1. Th(SeO3)2 in P2_1/c: r2SCAN meta-GGA modulus of rigidity 24.6 GPa, modulus of elasticity 61.8 GPa, Poisson's ratio 0.26, volumetric mass density 5.77 g/cm3, bulk modulus B 36.1 GPa, universal anisotropy factor AU 1.8